First-principles data

Task: estimate the harmonic transition-state theory on optB88-vdW//rev-vdW-DF2 result for the elementary step *Si₂H₆ → 2 *SiH₃ on Mo(110) in the presence of 2.7 preadsorbed N(CH₃)₂ species per nm² (1.12 nm² surface supercell) (remark: the same calculation in rev-vdW-DF2 missed its lab check on clean surfaces' barriers; only an estimate, as no saddle converged; may be too fast, as any rise to the separated fragments isn't counted; a reactant or product has no intact minimum).
Answer: log10 of the backward rate constant in s⁻¹ (300 °C, per site at unit coverages) -21.1

Task: estimate the r2SCAN result for an O atom (bonded to 2 In and 2 Zn; 3.88 Å from the defect) at interstitial H (charge -1; as a hydroxyl; nearest metals Zn at 2.2 Å, Zn at 2.3 Å, In at 2.5 Å, In at 2.6 Å and In at 2.6 Å) in amorphous In-Zn oxide (In:Zn = 1:3) (remark: such values missed their lab check; a learned potential made the glass; it may ionize in a larger cell; metals trap two of the electrons, and in HSE06 such forms are almost never as stable as charge +1; includes a lasting rearrangement of the glass).
Answer: quadrupole coupling C_Q of ¹⁷O 1.87 MHz and field-gradient asymmetry η 0.46

Task: estimate the r²SCAN+rVV10 result for tricarbonyl(trimethylenemethane)ruthenium adsorbed on a full inhibitor layer of acetic acid (bound by AcOH → C2H3O2* + ½ H2; 7.6 per nm²) on Ru(0001) (clean surface) (1.57 nm² surface unit cell).
Answer: shortest distance from the molecule's O to an inhibitor's H 2.69 Å, height of the precursor's Ru above the undisturbed layer's top heavy atom 4.0 Å and net Bader charge of the adsorbed molecule -0.01 e

Q: What does DD-PBE0 on HSE06 geometries give for an aluminum–nickel defect pair (Al_{Si}–Niᵢ) in diamond cubic Si (charge 0, spin 1/2, about Cs symmetry, nucleus: Ni with 5 Si at 2.31 to 2.38 Å and 1 Al at 2.36 Å, part of the defect and with the most spin)?
A: The net spin on the atom (in its Voronoi cell) is 0.260 electrons.